DFT (LDA) predicts that Ga₆P₂AsSb₃ [No. 156] has a volume of 24.1 Å^3/atom.